{"compound": "2H-AlN", "system": "+1.6% [0001] uniaxial strain, lateral dimensions fixed", "method": "PBEsol+D3", "mean electron mass [m_e]": 0.35}